Calculated properties

rev-vdW-DF2//r²SCAN+rVV10 run on pristine Ru(0001), trichloro(cyclopentadienyl)hafnium adsorbed on a full inhibitor layer of acetylacetone (enol) (bound by Hacac → C5H7O2* + ½ H2; 2.5 per nm²), less one molecule per cell,, 1.57 nm² cell (remark: not checked against measurements) finished: molecular adsorption energy (negative if bound) = -1.08 eV